Calculated properties

Task: estimate the mBJ result for SrSnO3 (space group No. 74) (+2% (100) biaxial strain, out-of-plane dimension fixed) (remark: doubtful).
Answer: mh* (harmonic average over directions) 1.868 m₀

Q: What does r2SCAN+D3(BJ) give for C4H6Cl10Si4 (space group No. 2) (at 4 GPa)?
A: The mh* (harmonic average over directions) is 1.671 m₀.

Task: estimate the HLE17 result for ordered Sn0.25Ge0.75Te (space group No. 166).
Answer: mh* (harmonic average over directions) 0.056 m₀

Q: What does DFT (r2SCAN) give for ordered Mg0.4Hg0.6S0.2Se0.8 (space group No. 160) (remark: doubtful: the gap is so narrow that the bands may be inverted)?
A: The mh* (harmonic average over directions) is 0.135 m₀.

Task: estimate the AK13 result for Sb4Ta2O11 (space group No. 2) (+3% (001) biaxial strain, out-of-plane dimension fixed).
Answer: mh* (harmonic average over directions) 2.496 m₀

Task: estimate the DFT (r2SCAN) result for ordered CuIn0.5Al0.5O2 (space group No. 10) ((100) biaxial strain, ε = +1%) (remark: doubtful).
Answer: mh* (harmonic average over directions) 1.202 m₀

Q: What does DFT (PBEsol) give for LaCuOTe (space group P4/nmm)?
A: The mh* (harmonic average over directions) is 0.397 m₀.

Task: estimate the MGGAC result for C2H4N4 (space group No. 9) (remark: doubtful).
Answer: mh* (harmonic average over directions) 7.766 m₀

Q: What does r2SCAN+SOC give for PbCd2SeTe2 (space group No. 156) (at 2 GPa)?
A: The mh* (harmonic average over directions) is 0.291 m₀.

Q: What does optB88-vdW give for Rb2CaMgBi2 (space group No. 115)?
A: The mh* (harmonic average over directions) is 0.692 m₀, the G_VRH is 11.21 GPa, the Young's modulus (Voigt–Reuss–Hill average) is 28.34 GPa, the elastic modulus C11 is 39.93 GPa and the elastic modulus C12 is 9.36 GPa.

Task: estimate the DFT (LDA) result for CaBi2HfO6 (space group No. 187).
Answer: mh* (harmonic average over directions) 0.938 m₀

Q: What does DFT (r2SCAN) give for In5GaAlN7 (space group No. 160) (-1.5% uniaxial deformation along [0001]) (remark: doubtful)?
A: The mh* (harmonic average over directions) is 0.677 m₀.

Task: estimate the DFT (PBEsol) result for Cs3TaSeTe3 (space group No. 160).
Answer: mh* (harmonic average over directions) 1.110 m₀

Task: estimate the PBEsol+D3(BJ) result for Ca2MgO2I2 (space group No. 12).
Answer: mh* (harmonic average over directions) 0.702 m₀

Task: estimate the DFT (PBEsol) result for KB3S5 (space group No. 1) (remark: doubtful).
Answer: mh* (harmonic average over directions) 4.204 m₀

Q: What does r2SCAN+D3(BJ)+SOC give for RbZnP (space group No. 187)?
A: The mh* (harmonic average over directions) is 0.261 m₀.

Q: What does DFT (PBEsol) give for tetragonal LaVO4 (+1% uniaxial deformation along [100]) (remark: doubtful)?
A: The mh* (harmonic average over directions) is 1.485 m₀.

Task: estimate the r2SCAN+rVV10 result for H4CoO2F2 (space group No. 12) (remark: doubtful).
Answer: mh* (harmonic average over directions) 6.706 m₀

Task: estimate the HSE06+D3 result for C6H4N2O4 (space group P21/c) (at 4.5 GPa) (remark: doubtful).
Answer: mh* (harmonic average over directions) 2.116 m₀

Q: What does DFT (LDA) give for Ge2C3 (space group No. 12)?
A: The mh* (harmonic average over directions) is 0.250 m₀.

Q: What does DFT (LDA) give for C9H11NO3 (space group No. 1) (remark: doubtful)?
A: The mh* (harmonic average over directions) is 6.020 m₀.

Task: estimate the DFT (r2SCAN) result for Pb5HgS6 (space group C2/m) (-1.6% biaxial strain in the (001) plane) (remark: doubtful).
Answer: mh* (harmonic average over directions) 0.244 m₀

Task: estimate the WC result for Rb2SrSn2S4 (space group No. 12) ((001) biaxial strain, ε = +2%).
Answer: mh* (harmonic average over directions) 0.642 m₀

Q: What does DFT (LDA) give for Mg2Zn3STe4 (space group R3m)?
A: The mh* (harmonic average over directions) is 0.271 m₀.